DFT-r2SCAN gives Nb$_3$CTe$_3$ (space group P2$_1$/m) a states at the Fermi level of 0.37 per eV per atom.
r2SCAN+rVV10 gives La$_3$InTe$_2$ (space group Immm) a states at the Fermi level of 0.30 per eV per atom.
r2SCAN+rVV10 gives Ba7BiTe5 (space group Cmcm) a states at the Fermi level of 0.17 per eV per atom.
DFT-r2SCAN predicts that Zr$_3$FeZn$_2$ (space group Cmmm) has a states at the Fermi level of 0.56 per eV per atom.
DFT-r2SCAN predicts that Zr$_4$Zn$_2$S (space group C2/m) has a states at the Fermi level of 0.87 per eV per atom.
DFT-r2SCAN gives Pd2Pt3Zn (space group Fddd) a states at the Fermi level of 1.10 per eV per atom.
DFT-r2SCAN predicts that La$_6$Mg$_2$FeCo (space group R3m) has a states at the Fermi level of 1.11 per eV per atom.
DFT-r2SCAN predicts that Cr$_2$Pd$_9$Sb (space group P4/mmm) has a states at the Fermi level of 0.94 per eV per atom.
DFT-r2SCAN gives CoRh$_2$Pd (space group R3m) a states at the Fermi level of 0.96 per eV per atom.
DFT-r2SCAN gives Ti$_2$Rh$_3$Pt$_3$ (space group Pmmm) a states at the Fermi level of 0.58 per eV per atom.
DFT-r2SCAN predicts that Co$_3$Pt (space group Pmm2) has a states at the Fermi level of 0.67 per eV per atom.
DFT-r2SCAN predicts that Sc6SbAs2S3 (space group C2/m) has a states at the Fermi level of 0.38 per eV per atom.
DFT-r2SCAN predicts that HfTi$_4$Bi (space group C2/m) has a states at the Fermi level of 0.64 per eV per atom.
DFT-r2SCAN gives HfTi$_2$MnCo$_8$ (space group R3m) a states at the Fermi level of 0.79 per eV per atom.
DFT-r2SCAN predicts that Y2ZrAg (space group P4/mmm) has a states at the Fermi level of 0.79 per eV per atom.
DFT-r2SCAN predicts that CeAsSe (space group Pnma) has a states at the Fermi level of 0.29 per eV per atom.
DFT-r2SCAN gives Yb$_4$AmO(BO$_3$)$_3$ (space group Cm) a states at the Fermi level of 0.90 per eV per atom.
DFT-r2SCAN gives Ni3AuSi6 (space group R-3m) a states at the Fermi level of 0.15 per eV per atom.
DFT-r2SCAN predicts that Mg$_5$Rh$_6$As (space group Immm) has a states at the Fermi level of 0.30 per eV per atom.
DFT-r2SCAN gives Mn2RhIr (space group I4/mmm) a states at the Fermi level of 0.64 per eV per atom.
DFT-r2SCAN predicts that RaEuTa$_2$O$_7$ (space group Immm) has a states at the Fermi level of 0.27 per eV per atom.
r2SCAN+U+rVV10 gives LiMn5Br12 (space group C2/m) a states at the Fermi level of 0.39 per eV per atom.
r2SCAN+U predicts that V$_3$O$_4$F$_2$ (space group P$\bar{1}$) has a states at the Fermi level of 0.031 per eV per atom.
DFT-r2SCAN gives W3MoAl (space group C2/m) a states at the Fermi level of 0.48 per eV per atom.